[r²SCAN] MoWNi4Si6 in Pm, monoclinic: calculated band gap = 0.0 eV
[evGW0@r2SCAN] MgS in Pmmn, orthorhombic: calculated widest gap near the Fermi level = 5.316 eV, calculated gap between filled and empty levels = 5.316 eV